| Crystal | Symmetry | Case | Theory | Remark | Isotropic ²⁷Al hyperfine coupling a [MHz] | Axial ²⁷Al hyperfine coupling b (A∥ = a + 2b) [MHz] |
|---|---|---|---|---|---|---|
| alpha-aluminum(III) oxide | R-3c, No. 167 | interstitial Ni (Ni$_{\mathrm{i}}$), charge +1, spin 1/2, about Ci symmetry, nucleus: Al with 6 O at 1.84 to 2.01 Å and 1 Ni at 2.18 Å, 2.18 Å from the atom with the most spin, mean of 2 alike | PBEsol on HSE06 geometries | the isotropic part lacks core polarization | -15.2 | 0.92 |
| aluminium nitride | - | vanadium substituting for Al, charge +1, spin 1/2, about Cs symmetry, nucleus: Al with 4 N at 1.87 to 1.92 Å, 3.14 Å from the atom with the most spin, mean of 2 alike | DD-PBE0 on HSE06 geometries | sensitive to the k-mesh; the isotropic part lacks core polarization | 11.1 | 1.17 |